With r2SCAN, we obtain for Pd5Ag2Bi in I4/mmm a surface energy of the lowest termination of the easiest face of 0.93 J/m² and a work function of the lowest termination of the easiest face of 4.54 eV. Calculations on MoRuV<sub>2</sub> in Fm-3m with r2SCAN yield a surface energy of the lowest termination of the easiest face of 2.83 J/m² and a work function of the lowest termination of the easiest face of 4.72 eV. With r2SCAN+rVV10, we obtain for Ga<sub>5</sub>Mn<sub>2</sub>Sc in I4/mmm a surface energy of the lowest termination of the easiest face of 1.36 J/m² and a work function of the lowest termination of the easiest face of 4.63 eV. Calculations on AlCo<sub>2</sub>Gd<sub>2</sub> in Immm with r2SCAN yield a surface energy of the lowest termination of the easiest face of 0.66 J/m². Calculations on AlC<sub>2</sub>Ta<sub>3</sub> MAX phase with r2SCAN yield a surface energy of the lowest termination of the easiest face of 2.28 J/m² and a work function of the lowest termination of the easiest face of 3.88 eV. With r2SCAN+rVV10, we obtain for BeSb<sub>2</sub>Si in I-42d a surface energy of the lowest termination of the easiest face of 0.69 J/m². With r2SCAN, we obtain for Hf<sub>2</sub>RhTa<sub>2</sub> in I4/mmm a surface energy of the lowest termination of the easiest face of 1.72 J/m² and a work function of the lowest termination of the easiest face of 3.48 eV. Calculations on GeIrLa in I4<sub>1</sub>md with r2SCAN yield a surface energy of the lowest termination of the easiest face of 0.97 J/m².